Formula & System & Method & Remark & Result \\
\hline
SiO2 on the polar planes of SiC (4H polytype) & added N atom (bonded to 3 Si at 1.77 to 1.78 Å; 0.9 Å into the 4H-SiC from the interface at the C face (000-1) of 4H-SiC) at a C dangling bond (backed by three Si) with N in place of the C (charge 0; 0.9 Å into the 4H-SiC from the interface at the C face (000-1) of 4H-SiC) in a stack & PBEsol ΔSCF on HSE06 geometries & atoms' shifts narrowly missed their lab check; one small model of the interface & core-level N 1s binding energy (from the valence band maximum of 4H-SiC, calibrated to one measured line) 396.73 eV \\
C2H4/Ir(100) & 1.19 nm² cell & rev-vdW-DF2 & - & mean adsorption energy per adsorbate (negative if bound) (5.9 per nm²) -1.41 eV; mean adsorption energy per adsorbate (negative if bound) (6.7 per nm²) -1.33 eV \\
volume diffusion of hafnium in copper & - & r2SCAN & this method missed its lab check & activation energy including any defect formation 1.64 eV \\
pristine Mo(110) & Si atom (in C2H6NSi; bonded to N, and to 3 Mo of the surface) of reacted SiH3(NMe2) (split into C2H6NSi (on Mo) and 3 × H (on Mo)), coverage 0.89 per nm² & RPBE ΔSCF on r²SCAN+rVV10 geometries & not checked against measurements; other products may be lower & core-level Si 2p3/2 binding-energy shift (relative to Si bonded to 3 H and N in gaseous SiH3(NMe2), after adding the adsorbate-free surface's work function) -3.06 eV \\